Simulation summary

compound & space group & theory & magnetic moment [μ_B/atom] \\
\hline
orthorhombic Ba$_2$Ce$_2$O$_5$ & Ima2 & r²SCAN & 0.22 \\